Computed values

[transition-state theory on rev-vdW-DF2//r2SCAN+rVV10] Nb(110) with 0.8 F per nm² on its terrace, etch step *NbF + *F → NbF2(g) (the Nb is an adatom, and takes F from the terrace), 1.23 nm² cell (remark: not checked against measurements; a higher saddle may lie on the way; the products lie above the transition state): log10 of the first-order rate constant k (s⁻¹) for crossing the barrier at 25 °C = 6.2, log10 of the first-order rate constant k (s⁻¹) for crossing the barrier at 250 °C = 9.0, log10 of the first-order rate constant k (s⁻¹) for crossing the barrier at 600 °C = 10.5
[transition-state theory on HSE06-D3(BJ)//r2SCAN+rVV10] otherwise uncovered silicon (001) surface with 2×1 periodicity, reaction Si2H5* → SiH2* + SiH3* (decomposition of an adsorbed fragment; the group's SiH3 moves to a surface Si atom that is three or more bonds from its site, and its Si atom bonds to a surface Si atom that is bonded to its site) at neighbouring atoms of two dimers in one row (Si-Si2H5 and Si-H), 2.36 nm² supercell (remark: r2SCAN+rVV10 missed its lab check on barriers; a bare dimer is flat rather than buckled in some state; a spin crossing wasn't calculated; an unconfirmed saddle): base-10 logarithm of the barrier-crossing rate constant in s⁻¹ at 400 °C = 6.6, base-10 logarithm of the barrier-crossing rate constant in s⁻¹ at 600 °C = 8.0, base-10 logarithm of the barrier-crossing rate constant in s⁻¹ at 800 °C = 8.9, base-10 logarithm of the barrier-crossing rate constant in s⁻¹ at 1000 °C = 9.5
[transition-state theory on rev-vdW-DF2//r2SCAN+rVV10] bare silicon (001) wafer surface, 2×1 reconstructed, reaction Si2H6(g) → Si2H5* + H* (dissociative adsorption; Si2H5 goes to the Ge atom and H to the Si atom) at neighbouring atoms of two dimers in one row (bare Si and bare Ge), 2.36 nm² supercell (remark: r2SCAN+rVV10 missed its lab check on barriers; a state with two lone dangling bonds may have a lower, spin-polarized form): common logarithm of the rate constant in s⁻¹ for the adsorbed reactant to cross the barrier at 800 °C = 10.4, common logarithm of the rate constant in s⁻¹ for the adsorbed reactant to cross the barrier at 1000 °C = 10.7
[transition-state theory on RPBE//r2SCAN+rVV10] low-cristobalite SiO2(101) with 4.9 single silanol groups per square nanometre, reaction O-SiH3* + H2O2 → O-SiH2(OH)* + H2O (oxidant's insertion; following O-H* + SiH3(NiPr2) → O-SiH3* + HNiPr2; the grafted Si is bonded to one O of the surface), 1.63 nm² supercell (remark: not checked against measurements): log10(k/s⁻¹) from an intermediate at 300 °C = -3.3, log10(k/s⁻¹) from an intermediate at 400 °C = -1.2